Calculated properties

PBEsol on r²SCAN geometries predicts that an N vacancy (4.3 Å into the electrode from the electrode's outer plane; nearest its centre are Ti at 2.2 Å, Ti at 2.2 Å and Ti at 2.2 Å) in a stack of amorphous HfO2 capacitor with TiN(001) electrodes and 5.2 excess O atoms per nm² (remark: atoms' shifts narrowly missed their lab check; one small model of the interface; the stack has a lower, rebuilt form; includes a wider rearrangement of the stack) has an initial-state Ti 2p binding-energy shift caused by the defect (one atom 2.2 Å from the defect's centre, the 4th highest in value of 4 sorts there) of -0.38 eV, an initial-state Ti 2p binding-energy shift caused by the defect (mean over 2 atoms 2.2 Å from the defect's centre, the 3rd highest in value of 4 sorts there) of -0.26 eV, an initial-state Ti 2p core-electron binding energy shift (ΔCEBE) induced by the defect on one atom lying 2.2 Å from its centre, the 2nd of 4 classes at that radius from highest to lowest value of -0.22 eV, a defect-induced chemical shift of the titanium 2p binding energy (initial state, one atom, highest value among 4 environments at 2.2 Å from the defect centre) of -0.14 eV, an initial-state N 1s binding-energy shift caused by the defect (mean over 2 atoms 3.0 Å from the defect's centre, the 6th highest in value of 6 sorts there) of -0.52 eV and an initial-state N 1s binding-energy shift caused by the defect (one atom 3.0 Å from the defect's centre, the 5th highest in value of 6 sorts there) of -0.31 eV.